Simulation summary

Compound & Symmetry & Case & Theory & Remark & Result \\
\hline
the reaction CH3Cl* → CH3* + Cl* on Ir(111) & - & - & RPBE//rev-vdW-DF2 & a stray imaginary mode, so a lower structure may lie near; the program warned about an electronic state; the reactant is unbound in this method, so this means little & transition-state energy relative to the adsorbed reactant 1.27 eV \\
wurtzite GaN with Li on 2.08% of the cation sites and Hf on 4.17% of the cation sites & - & stress-free, one quasi-random Ga45Hf2LiN48 cell & r²SCAN+rVV10 & not checked against measurements & electromechanical coupling coefficient k_t² 2.4 % \\
Si3N4 on Si(001) & - & Si atom (bonded to 1 H at 1.52 Å and 4 N at 1.80 to 1.92 Å; bonded to the added H; 1.5 Å into the amorphous Si3N4 from the interface) at interstitial H (charge -1; 1.1 Å into the amorphous Si3N4 from the interface) in a stack & HSE06 ΔSCF & atoms' shifts narrowly missed their lab check; one small model of the interface; the frozen core made Si's shifts 12% too large in test molecules & change in the same atom's Si 2p binding energy on introducing the defect -1.16 eV \\
Zn-site-doped ZnO (P63mc, [Ti]/([Ti]+[Zn]) = 6.25%, N_Ti = 2.6×10²¹ cm⁻³) & - & periodic array of neutral dopants, at the undoped r2SCAN lattice, no spin-orbit coupling & TASK on r²SCAN geometries & not checked against measurements; one dopant per cell can't show mixed charge states; dopant states pin the Fermi level, so the carrier count is an estimate & free-electron count per dopant 0.79 \\
a (001) superlattice of perovskite SrTiO3 and BaZrO3 & - & 3 and 1 cation planes in turn, stress-free, space group Pc & r²SCAN+rVV10 & not checked against measurements & ⟨Zr–X⟩ bond length 2.073 angstrom; length of the shortest bond to any zirconium atom 2.042 angstrom; effective coordination number (ECN) of zirconium 5.9; maximum displacement d$_{max}$ of Zr from its ideal site 0.06 angstrom; maximum displacement d$_{max}$ of O from its ideal site 0.51 angstrom \\
amorphous InGaZnO4 of low density (5.53 g/cm³) & - & O atom (bonded to 1 Ga and 2 Zn at 1.84 to 1.96 Å), defect-free, quenched sample 7 & r2SCAN & such values missed their lab check; a learned potential made the glass & nuclear quadrupole coupling constant C_Q of ¹⁷O 4.61 MHz; η$_{Q}$ 0.18 \\
C substituting for Si close to the interface between SiO$_{2}$ and 4H-SiC(1$\bar{1}$00) & - & 1.1 Å into the 4H-SiC from interface 1, at a site bonded to 3 C + 1 O & HSE06 & one site in one model; this method missed its lab check & isotropic C$\bar{1}$3 hyperfine coupling of the atom with the largest spin density, charge state +1 80.8 MHz \\
single Zn atom on freestanding pristine hexagonal bilayer SiO$_{2}$ & - & where it lands & r²SCAN+rVV10 & - & electrons lost by Zn according to Bader charge analysis 0.04 e; site-projected moment of Zn (Hirshfeld scheme) 0.00 μB; total spin moment M$_{tot}$ 0 μB; shortest zinc–oxygen distance 3.66 angstrom; shortest zinc–silicon distance 4.33 angstrom \\
the reaction Ru(C2H5)Cp(CO)* → Ru(C2H5)(CO)* + (Cp)* on Ru(0001) & - & - & rev-vdW-DF2 & DFT didn't follow the whole path & Ru-C bond length in the transition state (breaking bond) 2.18 angstrom; absolute value of the transition-state imaginary frequency, frozen slab 68 cm-1; net charge on the adsorbate at the saddle point (Bader partitioning) -0.48 e; zero-point energy correction to the forward activation energy -0.08 eV \\
clean (111) surface of bixbyite Y$_{2}$O$_{3}$ & - & reaction Y(hfac)3* + 3 H* (on O) → Y vacancy holding 3 H + Y(hfac)3(g) at a top Y atom (originally bonded to 5 O), 1.94 nm² cell & r²SCAN+rVV10 & not checked against measurements; a state may be metastable & desorption energy (E$_{des}$) of the etch product 6.60 eV \\
a-InGaZnO (In:Ga:Zn = 1:2:1) & - & Ga atom (bonded to 4 O; 3.57 Å from the defect) at interstitial H (charge -1; as H on metal; nearest metals Zn at 1.5 Å, Ga at 2.1 Å, In at 3.3 Å, Zn at 3.4 Å and Ga at 3.5 Å) & r2SCAN & not checked against measurements; a learned potential made the glass; usually not the lowest form at this charge; includes a lasting rearrangement of the glass; without the cell's charged background, about 0.2 eV higher per unit of positive charge; with the core hole its sign may differ & Ga 1s XPS binding energy shift (initial-state approximation) referenced to the mean of all Ga sites in the defect-free film -0.14 eV; ΔE$_{B}$(Ga 1s, initial state) with respect to the same site in the defect-free cell 0.13 eV \\
Gd,Ga-codoped t-ZrO$_{2}$ (P42/nmc) with 6.25% Gd and 6.25% Ga on the cation sublattice and 3.12% of O sites vacant for charge compensation & - & stress-free, one quasi-random Zr28Gd2Ga2O62 cell & LDA & not checked against measurements & shortest pseudocubic lattice parameter 5.042 angstrom; pseudocubic lattice parameter b$_{pc}$, with a$_{pc}$ ≤ b$_{pc}$ ≤ c$_{pc}$ 5.077 angstrom; largest pseudocubic lattice parameter 5.077 angstrom \\
α-phase Al$_{2}$O$_{3}$(0001) surface after hydroxylation, with an areal density of bridging OH of 15.3 nm⁻² & - & reaction O-HfCl3* + H2O → O-HfCl2(OH)* + HCl (co-reactant's ligand exchange; following O-H* + HfCl4 → O-HfCl3* + HCl; the grafted Hf is bonded to one O and two OH of the surface), 1.37 nm² cell & HSE06-D3(BJ)//r²SCAN+rVV10 & r2SCAN+rVV10 missed its lab check on barriers & activation energy from the adsorbed state 0.78 eV; ΔE$_{TS}$ with reactants at infinite separation as reference 0.05 eV; energy barrier of the reverse surface reaction, from adsorbed products 0.14 eV; max(E$_{j}$ − E$_{i}$) over all states i and later states j of the reaction path, including the desorbed state 1.21 eV \\
deposition of WSi$_{2}$(s) from WCl$_{6}$(g) and 7/2 SiH$_{3}$N(CH$_{3}$)$_{2}$(g), releasing 3/2 SiCl$_{4}$(g), 7/2 HN(CH$_{3}$)$_{2}$(g) and 7/2 H$_{2}$(g) & - & - & r²SCAN+rVV10//rev-vdW-DF2 & this method missed its lab check, putting depositions too far uphill & electronic contribution to the reaction energy -4.28 eV; free energy change of the reaction at 200 °C, 1 bar of each gas -6.29 eV; free energy change of the reaction at 300 °C, 1 bar of each gas -6.72 eV; free energy change of the reaction at 400 °C, 1 bar of each gas -7.15 eV \\
β-phase ZrF$_{4}$($\bar{1}$11) & - & reaction Zr(CH3)2* + 2 F* → Zr vacancy + ZrF2(CH3)2(g) at a top Zr atom (originally bonded to 6 F), 1.80 nm² cell & RPBE//r²SCAN+rVV10 & not checked against measurements & desorption energy (E$_{des}$) of the etch product -0.13 eV \\
gas-phase formation of Al(SiCl$_{3}$)(CH$_{3}$)$_{2}$ and CH$_{4}$ from Al(CH$_{3}$)$_{3}$ and SiHCl$_{3}$ by silylation & - & - & PBE0-D3(BJ)//ωB97X-D3(BJ) & not checked against measurements & activation enthalpy at 298 K relative to the separated reactants on the singlet surface 89.3 kJ mol⁻¹ \\
O vacancy near the interface of monoclinic HfO$_{2}$ with its (001) face on amorphous SiO$_{2}$ & - & 0.5 Å into the monoclinic HfO2 from interface 2, at a site bonded to 2 Hf + 1 Si & r2SCAN & one site in one model; shallow levels aren't counted; includes a wider rearrangement of the stack & stable charge q for E$_{F}$ at the VBM of monoclinic HfO$_{2}$ 2 e; thermodynamically stable charge q with E$_{F}$ at E$_{C}$ of monoclinic HfO$_{2}$ -1 e \\
gaseous GaBr2 & - & - & PBE0-D3(BJ) & - & central-atom-to-ligand Ga-Br distance 2.308 angstrom; q$_{IAO}$ of the central Ga 0.43 e; net atomic charge of the central gallium atom by Bader partitioning 0.96 e \\
Si$_{0.5}$Ge$_{0.5}$(100)(2×1) surface with one hydrogen atom bonded to each end of every dimer & - & Ru atom (in O3Ru; bonded to 3 O, and to Ge of the surface) of reacted RuO4 (split into O3Ru (on Ge and Si) and O (on Si)), coverage 0.82 per nm² & r²SCAN ΔSCF on r²SCAN+rVV10 geometries & its lab check passed, but had no case like this; one random arrangement of the alloy; its calibration, in a metal, may not carry over; other products may be lower; less sure, as electrons probably drifted into a level that the hole pulls down; less sure for a transition metal in a compound & Ru 3d5/2 core ionization energy (relative to the vacuum level of the surface with no adsorbate, calibrated using one experimental peak) 287.70 eV \\
one Y atom on free-standing pristine monolayer 1H-TaS2 & - & where it lands & rev-vdW-DF2 & - & electrons lost by Y according to Bader charge analysis 1.76 e; site-projected moment of Y (Hirshfeld scheme) 0.00 μB; total spin moment M$_{tot}$ 0 μB; shortest yttrium–sulfur distance 2.46 angstrom; shortest yttrium–tantalum distance 3.49 angstrom \\
an isolated pair of neutral P and Ge atoms & - & lowest electronic state found, relative to the separate atoms & scalar-relativistic ωB97M-V & not checked against measurements & interatomic potential at 0.5 Å 952.7 eV; interatomic potential at 0.6 Å 537.4 eV; interatomic potential at 0.7 Å 304.0 eV; interatomic potential at 0.8 Å 180.8 eV; interatomic potential at 0.9 Å 113.1 eV; interatomic potential at 1 Å 73.16 eV \\
gaseous As2 & - & name: diarsenic & binary-encounter-Bethe (BEB) theory on Hartree-Fock orbitals with an ωB97M-V threshold & not checked against measurements & total ionisation cross section σ$_{ion}$ for 70 eV electrons 8.32 Å²; total ionisation cross section σ$_{ion}$ for 100 eV electrons 7.45 Å²; total ionisation cross section σ$_{ion}$ for 200 eV electrons 5.27 Å²; total ionisation cross section σ$_{ion}$ for 500 eV electrons 2.83 Å²; total ionisation cross section σ$_{ion}$ for 1000 eV electrons 1.65 Å² \\
3C-silicon carbide & F$\bar{4}$3m & point defect Be$_\text{Si}$, in its lowest form at each charge & HSE06 & not checked against measurements & defect level E(-1/-2) − E$_{v}$, hydrostatic strain with ΔV/V₀ = -1.5% 1.221 eV; defect level E(-1/-2) − E$_{v}$, hydrostatic strain with ΔV/V₀ = +1.5% 1.239 eV; thermodynamic transition level -1/-2 above the valence band edge for -2% biaxial strain on (001), in the most stable defect orientation 1.151 eV; thermodynamic transition level -1/-2 above the valence band edge for +2% biaxial strain on (001), in the most stable defect orientation 1.111 eV; (-1/-2) charge transition level above the VBM at -1% strain under uniaxial stress along [110], most favorable defect orientation 1.167 eV; (-1/-2) charge transition level above the VBM at +1% strain under uniaxial stress along [110], most favorable defect orientation 1.198 eV \\
c-Ge (Fd-3m) at a substitutional As doping level of 8.1×10²⁰ cm⁻³ (atomic fraction 1.85%) & - & periodic array of neutral dopants, at the undoped r2SCAN lattice, no spin-orbit coupling, conduction band edge taken at L & TASK on r²SCAN geometries & not checked against measurements & doping-induced shift of the lowest level of the split conduction band edge -0.139 eV; spectral weight carried by the lowest level arising from the conduction-band-edge splitting 91 %; conduction band edge shift ΔE$_{c}$ on doping (second-lowest split level) 0.460 eV; spectral weight of the first excited sublevel of the split conduction band minimum (CBM) 8 % \\